Simulation summary

## InSe (space group I4/mmm)
HSE06+D3 results
magnetization M: 0.00 μB per atom

## BBaNaO₃ (space group C2/m, no. 12)
rev-vdW-DF2 results
calculated band gap: 3.87 eV